Calculated properties

According to r2SCAN, SiC in F-43m (in hydrostatic tension) (remark: not checked against measurements) has an ideal strength under isotropic triaxial tension (first maximum of the Cauchy stress) of 40.0 GPa, a mean linear strain ε_eng at σ_peak of 16 % and a theoretical strength σth as a fraction of the triaxial elastic modulus 3B of 0.059.
According to transition-state theory on r²SCAN+rVV10, the reaction O-La(iPrCp)2* + H2O → O-La(iPrCp)(OH)* + iPrCpH (co-reactant's ligand exchange; following O-H* + La(iPrCp)3 → O-La(iPrCp)2* + iPrCpH; the grafted La is bonded to one O and two OH of the surface) on hydroxyl-terminated hexagonal La2O3(0001) with a surface OH density of 10.0 nm⁻² (1.20 nm² surface cell) (remark: this method missed its lab check on barriers; the barrier may be largely the molecule's release from another site; the products lie above the transition state) has a log₁₀ of the rate of crossing the barrier from the gas, per free site, in s⁻¹, at p = 1 Torr and T = 100 °C of 3.2, a log₁₀ of the rate of crossing the barrier from the gas, per free site, in s⁻¹, at p = 1 Torr and T = 200 °C of 3.0, a log₁₀ of the rate of crossing the barrier from the gas, per free site, in s⁻¹, at p = 1 Torr and T = 300 °C of 2.9, a log₁₀ of the rate of crossing the barrier from the gas, per free site, in s⁻¹, at p = 1 Torr and T = 400 °C of 2.9, a log₁₀ of the first-order rate constant for reaction from the adsorbed state, in s⁻¹, at 100 °C of 3.7 and a log₁₀ of the first-order rate constant for reaction from the adsorbed state, in s⁻¹, at 200 °C of 5.7.
At the PBEsol on HSE06 geometries level, In-site Os in c-In2O3 (charge +1, spin 1, on the In site with 6 O at a mean 2.18 Å, about Ci symmetry, nucleus: In with 6 O at 2.12 to 2.22 Å, 3.83 Å from the atom with the most spin, mean of 4 alike) shows an indium-115 quadrupole coupling constant eQV_zz/h of -121 MHz and an integrated spin magnetization in the atom's Voronoi volume of 0.003 electrons.
At the PBEsol ΔSCF on r²SCAN+rVV10 geometries level, an O atom (bonded to C and Al, and to Ga of the surface) of intact adsorbed AlMe2(OiPr) on clean GaAs(110) surface (coverage 0.74 × 10¹⁴ cm⁻²) (remark: not checked against measurements) shows an O 1s binding energy shift relative to O bonded to C and Al in gas-phase AlMe2(OiPr) of -0.26 eV.
At the r2SCAN level, an O atom (bonded to 2 In and 1 Ga; 3.58 Å from the defect) at an O vacancy (charge 0; the missing O was bonded to 1 In and 2 Ga; nearest metals Ga at 1.5 Å, Ga at 1.7 Å, In at 2.7 Å, Ga at 3.3 Å and Zn at 3.6 Å) in amorphous mixed oxide of indium, gallium and zinc in the atomic proportions 3:2:1 (remark: such values missed their lab check; a learned potential made the glass) shows a ¹⁷O quadrupolar coupling constant C_Q of 4.28 MHz and an electric-field-gradient (EFG) asymmetry η of 0.36.
According to DD-PBE0 on HSE06 geometries, Hf-site W next to an O-site vacancy in monoclinic HfO2 (charge +2, spin 1, on the O site with 3 Hf at a mean 2.08 Å, about C1 symmetry, nucleus: Hf with 7 O at 2.04 to 2.35 Å, 3.48 Å from the atom with the most spin) has an integrated spin magnetization in the atom's Voronoi volume of 0.005 electrons.
At the PBEsol level, Ruddlesden-Popper Ba5Zr4O13 (stress-free, space group C2/c, the ideal Ruddlesden-Popper cell's axes a ≤ b) (remark: the same calculation in PBEsol on the r2SCAN+rVV10 structure missed its lab check; its symmetry isn't settled) shows an ε∞ along a of 4.79, a relative permittivity at optical frequencies for E ∥ b of 4.79 and a cc component of the high-frequency dielectric tensor ε∞ of 4.81.
At the transition-state theory on HSE06-D3(BJ)//r²SCAN+rVV10 level, the ligand transfer O* + BF3 → O-BF2* + F*, which hands F to a top Ga atom (originally bonded to 3 O) on bare β-Ga2O3(010) (1.37 nm² cell) (remark: not checked against measurements; the surface is metastable, as it has a lower form) shows a log10 of the first-order rate constant in s⁻¹ for reaction of the adsorbed reactant at 150 °C of 10.5, a log10 of the first-order rate constant in s⁻¹ for reaction of the adsorbed reactant at 250 °C of 11.0 and a log10 of the first-order rate constant in s⁻¹ for reaction of the adsorbed reactant at 350 °C of 11.4.
At the harmonic transition-state theory on optB88-vdW//rev-vdW-DF2 level, *Co(CO)3(NO) → *Co(CO)3 + *NO on CoSi(100) (Co/Si-terminated, Si precoverage 13.7 nm⁻²) (surface cell area 1.17 nm²) (remark: the same calculation in rev-vdW-DF2 missed its lab check on clean surfaces' barriers; an adsorbed state may be short-lived; the surface itself rearranges; may be too fast, as any rise to the separated fragments isn't counted) shows a log10 of the forward rate constant in s⁻¹ at 200 °C of 10.5, a log10 of the forward rate constant in s⁻¹ at 300 °C of 11.0 and a log10 of the forward rate constant in s⁻¹ at 400 °C of 11.3.
According to PBE0-D3(BJ)/SMD//B3LYP-D4 with no outer waters, the aqueous conversion of [Pt(C2H6NO)(OH)3(H2O)] (octahedral, singlet, ligand bound by 1 alcohol O and 1 amine N) to [Pt(C2H7NO)(OH)4(H2O)] (octahedral, singlet, ligand bound by 1 amine N, protonated at alcohol O) (balanced by liquid water; ligand, in any protonation state: ethanolamine) (remark: not checked against measurements) has a Gibbs energy change under standard-state conditions at 25 °C of 7.5 kJ/mol.
At the r²SCAN ΔSCF on r²SCAN+rVV10 geometries level, an N atom (in C16H41HfN4, which has no bond to the surface; bonded to 2 C and Hf; one of 3 alike) of reacted Hf(NEt2)4 (turned into C16H41HfN4 (with H from the slab, with no bond to the surface)) on H-covered Ru(0001) (θ = 1 ML, fcc sites) (coverage 0.63 × 10¹⁴ cm⁻²) (remark: not checked against measurements; other products may be lower; the hole is probably overscreened in this small cell) shows a core-level N 1s binding-energy shift (relative to N bonded to 2 C and Hf in gaseous Hf(NEt2)4, after adding the adsorbate-free surface's work function) of 1.06 eV and a final-state (screening) part of the N 1s shift (relative to N bonded to 2 C and Hf in gaseous Hf(NEt2)4, after adding the adsorbate-free surface's work function) of -1.18 eV.
At the r²SCAN+rVV10 level, polar orthorhombic (Pca21) ZrO2 ((011) film, biaxial strain ε = -2%, uniform switching, spacer layer becoming polar and polar layer becoming spacer) (remark: this method missed its lab check; real films switch at far lower fields) shows a forward intrinsic coercive field (maximum-slope estimate from the switching path) of 9.8 MV/cm and a backward intrinsic coercive field (maximum-slope estimate from the switching path) of 9.7 MV/cm.
At the ωB97X-D3(BJ) level, gaseous Mn2(CO)10⁺ (doublet, cation of: dimanganese decacarbonyl) shows a Hirshfeld charge q(Mn) per atom of -0.02 e, a lowest CO ligand charge (Hirshfeld) of 0.07 e, a highest q_Hirshfeld among the carbonyl ligands of 0.13 e, a per-atom Mn Hirshfeld spin population of 0.34, a lowest Hirshfeld spin population among the carbonyl ligands of 0.00 and a maximum Hirshfeld spin population on a single CO ligand of 0.06.
According to HSE06, a Ta interstitial in Al3 As4 In1 in P-43m, no. 215 (chemically ordered alloy) (remark: a lower state may be missing; spin-orbit coupling matters here, and is left out; less sure for a partly filled d or f shell; a charge may not be stable; this method missed its lab check) has a (0/-1) charge transition level above the VBM of 2.06 eV and a (0/-1) charge transition level below the CBM of 0.10 eV.
According to transition-state theory on RPBE//r²SCAN+rVV10, the etch step SF6(g) → 2 F (each on 1 Ni) + SF4 (on 1 Ni), where the SF4 is held only through its F, with no bond from its S to the surface (SF6 breaking its S-F bond) on clean NiO(100) surface (1.38 nm² surface cell) (remark: not checked against measurements; a barrierless path may exist; a spin crossing wasn't calculated; a structure isn't fully relaxed; its electronic state is in doubt; no Hubbard U) has a log10 of the rate per vacant site in s⁻¹ for barrier crossing from the gas phase, 1 Torr and 25 °C of -3.2, a log10 of the rate per vacant site in s⁻¹ for barrier crossing from the gas phase, 1 Torr and 250 °C of -0.1 and a log10 of the rate per vacant site in s⁻¹ for barrier crossing from the gas phase, 1 Torr and 600 °C of 1.9.
According to r²SCAN+rVV10, the etch step (*Si)(*SiH)2SiI + HI(g) → (*SiH)2SiI2 + *SiH (HI breaking the Si-Si back bond) on H/Si(110) at a coverage of one H on every top-layer Si atom (1.25 nm² surface cell) (remark: this method missed its lab check on barriers) has an activation energy Ea with respect to the adsorbed reactant state of 2.52 eV, a ΔETS vs. isolated reactants of 2.32 eV, an Ea,rev of 2.62 eV and an overall Ea (max. rise from any state to a later state) of 2.52 eV.
According to TASK on r²SCAN geometries, CdTe (F-43m) with Li on 3.12% of the Cd sites (4.5×10²⁰ cm⁻³) (periodic array of neutral dopants, at the undoped r2SCAN+rVV10 lattice, no spin-orbit coupling) (remark: not checked against measurements) has a distance of EF below the VB edge of 0.122 eV and an EC − EF of 2.169 eV.
According to LDA, polar orthorhombic (Pca21) ZrO2 with N on 1.56% of the anion sites and F on 1.56% of the anion sites (stress-free, Zr32O62NF cell, uniform polarization reversal through the tetragonal structure) (remark: the same calculation in r2SCAN+rVV10 missed its lab check; real films switch at far lower fields) has a forward intrinsic coercive field (maximum-slope estimate from the switching path) of 11.0 MV/cm and a backward intrinsic coercive field (maximum-slope estimate from the switching path) of 10.4 MV/cm.
According to binary-encounter-Bethe (BEB) theory on G0W0 levels//ωB97X-D3(BJ), gaseous InMe2Ph (name: dimethyl(phenyl)indium) (remark: not checked against measurements) has a kiz (Maxwellian, Te = 2 eV) of 9.8e-16 m³/s, a kiz (Maxwellian, Te = 3 eV) of 6.9e-15 m³/s, a kiz (Maxwellian, Te = 5 eV) of 4e-14 m³/s and a kiz (Maxwellian, Te = 10 eV) of 1.9e-13 m³/s.
According to harmonic transition-state theory on optB88-vdW//rev-vdW-DF2, Al(N(CH3)2)F(ads) → Al(N(CH3)2)(ads) + F(ads) on D0₂₃ ZrAl3(110) (Al-terminated) (remark: the same calculation in rev-vdW-DF2 missed its lab check on barriers) has a log10 of the forward rate constant in s⁻¹ at 200 °C of 5.1, a log10 of the forward rate constant in s⁻¹ at 300 °C of 6.4, a log10 of the forward rate constant in s⁻¹ at 400 °C of 7.3 and a log10 of the reverse reaction rate per site in s⁻¹ at unit coverages and 300 °C of 11.2.
According to ωB97M-V/SMD//B3LYP-D4 with no outer waters, [Bi(NH3)3(H2O)5]³⁺ in aqueous solution (distorted dodecahedral, singlet) has a minimum Bi–NH₃ bond order (Wiberg) of 0.42, a max WBI(Bi-NH3) of 0.44, a smallest Bi–O(water) Wiberg bond index (WBI) of 0.10 and a highest WBI among the Bi–H2O bonds of 0.17.
According to detailed balance with unit sticking on optB88-vdW//rev-vdW-DF2, HMe-amd adsorbed on Al-terminated Ni2Al3(10-11) (HMe-amd: N,N'-dimethylacetamidine) (remark: the same calculation in rev-vdW-DF2 missed its lab check on binding energies) has a log10 k_des (s⁻¹) at 200 °C of -7.8, a log10 k_des (s⁻¹) at 300 °C of -3.0 and a log10 k_des (s⁻¹) at 400 °C of 0.4.
According to rev-vdW-DF2, the band of the umbrella of CH3 bonded to Si (3 modes per cell) at the reacting site after the step O-H* + SiMe3(NMe2) → O-SiMe3* + HNMe2 on AlN(10-10) fully covered with Al–OH and N–H groups (one adsorbate per top-layer Al or N) (cell area 0.9 nm²) (remark: not checked against measurements; the product may have lower forms) has an infrared band strength per cell for out-of-plane polarisation of 19 km/mol.
According to binary-encounter-Bethe (BEB) theory on G0W0 levels//ωB97X-D3(BJ), gaseous ZnMe(SiMe3) (name: methyl(trimethylsilyl)zinc) (remark: not checked against measurements) has an E(σ_max) for electron-impact ionization of 70 eV.
At the vdW-DF2 level, XeF2/Pd(111), clean surface (coverage 0.95 per nm², reacted: split into Xe (on Pd) and 2 × F (on Pd), 2 Xe-F bonds opened) (remark: the same calculation in r2SCAN+rVV10 missed its lab check; other products may be lower) shows a reactive adsorption energy E_ads vs. gas-phase adsorbate (more negative = stronger binding) of -3.30 eV.
At the r²SCAN on HSE06 geometries level, N on O's site next to interstitial Na in alpha-quartz SiO2 in P3221 (charge -1, spin 1/2, about C1 symmetry, nucleus: O with 2 Si at 1.59 to 1.71 Å, 1.71 Å from the atom with the most spin) (remark: this charge is never the stable one) shows a ¹⁷O quadrupole coupling constant of -4.29 MHz and an integrated spin magnetization in the atom's Voronoi volume of 0.138 electrons.
At the r²SCAN+rVV10//rev-vdW-DF2 level, the reaction Si2H6* → 2 SiH3* on Si-terminated tetragonal MoSi2(112) precovered with 3.6 (Cp) per nm² (surface cell area 1.65 nm²) (remark: the same calculation in rev-vdW-DF2 missed its lab check on clean surfaces' barriers; the layer rearranges into a higher form than its reference, and a lower one may exist; the barrier may be too high, as the path starts above the reactants' lowest state; the search may have missed a lower arrangement of the layer) shows an Ea of the reverse step, with the products adsorbed apart as the reference of 2.17 eV.
According to HSE06, C on O's site next to Hf on Al's site in α-Al2O3 in R-3c (charge 0, spin 1/2, about C1 symmetry, nucleus: O with 4 Al at 1.85 to 2.01 Å, 2.67 Å from the atom with the most spin) has a p contribution to the site's PAW-sphere spin magnetisation of 0.022 electrons.
According to PBEsol ΔSCF on r²SCAN+rVV10 geometries, a C atom (bonded to 3 H and N; one of 8 alike) of intact adsorbed Ge(NMe2)4 on clean Cu(111) (coverage 1.14 × 10¹⁴ cm⁻²) (remark: its lab check passed, but had no case like this; the hole is probably overscreened in this small cell) has a C 1s core-level binding energy (CLBE, Fermi-level reference, aligned to one measured peak) of 285.68 eV.
According to TASK on r²SCAN geometries, Sn-doped cubic BN (F-43m) with 6.25% of the B sites substituted (5.3×10²¹ cm⁻³) (periodically doped with neutral impurities, r2SCAN cell parameters from before doping, excluding SOC) (remark: not checked against measurements; the Fermi level is uncertain) has a Fermi level relative to the conduction band minimum of 1.022 eV.
According to DD-r²SCAN, Si-site C next to Si-site Hf in beta-Si3N4 in P63/m, no. 176 (net spin moment: 1 μB for charge +1, 0 μB for charge 0, metastable defect configuration for charge +1) (remark: from an extrapolated curve; such barriers missed their lab check, and real ones can be far lower) has a classical hole capture barrier at charge 0 from the configuration coordinate diagram of 0.00 eV and a non-radiative hole-capture barrier by Marcus theory, starting from charge state 0 of 0.01 eV.
According to LAK on r²SCAN geometries, a Zn atom (neighbours O at 1.88, 1.90 and 2.05 Å; nearest metal In at 2.90 Å; 1.92 Å from the defect) at an O vacancy with one H 3.5 Å away (charge 0; as H on metal; the missing O was bonded to 2 In, 1 Ga and 1 Zn; the metals nearest to the vacant site are Zn at 1.9 Å, In at 1.9 Å, Zn at 2.7 Å, In at 2.7 Å and In at 3.5 Å) in amorphous In-Ga-Zn oxide (In:Ga:Zn = 4:1:1) (remark: not checked against measurements; a learned potential made the glass; it may ionize in a larger cell; the isotropic part lacks core polarization; this form is never the stable one in HSE06) has an isotropic ⁶⁷Zn hyperfine coupling constant of 216 MHz, a smallest-magnitude principal value of the ⁶⁷Zn hyperfine tensor of 203 MHz, a ⁶⁷Zn hyperfine coupling Ayy (intermediate-magnitude principal value) of 208 MHz and a ⁶⁷Zn HFC tensor principal value of greatest magnitude of 236 MHz.